Calculated properties

FeRh5Ga4 (space group P4/mmm), (110) surface, 6.3 Å film by HSEsol → calculated band gap 0.0 eV
Mg4NiCu2 (space group R-3m) by hybrid DFT (HSE06) → N(E) within ~0.4 eV of E_F 0.318 states/eV per atom
AgZn2AlS4 (space group I-42m) by PET-OMat-S (machine-learned potential) → Hill-averaged shear modulus G_H 26.80 GPa, E_Hill 70.95 GPa, elastic tensor component C11 90.08 GPa, elastic tensor component C12 56.85 GPa, elastic tensor component C13 55.47 GPa, elastic tensor component C33 87.33 GPa
RuFeRhGa (space group F4̄3m), (110)-oriented surface, 4.2 Å film by SevenNet-0 (machine-learned potential) → surface energy per unit area 1.7 J m⁻²
La₂Pt₃AgSi₄ (space group P4̄m2), neutral silicon-on-platinum antisite (5-fold site), 40-atom cell by r2SCAN+SOC → N(E) within ~0.4 eV of E_F 0.380 states/eV per atom
K₄Ag₂SbBi (space group Amm2), neutral bismuth vacancy, 32-atom cell, from the pure elements by r2SCAN+rVV10 (remark: doubtful) → E_f 2.9 eV
YNi₂Ga (space group P6₃/mmc), neutral nickel vacancy, 32-atom cell, from the pure elements by PET-OMat-S (machine-learned potential) → E_f 1.0 eV
TlNbOF₄ (space group C2), germanium substitutional on niobium, 1 in 4 by hybrid DFT (HSE06) (remark: doubtful) → calculated largest gap near E_F 2.576 eV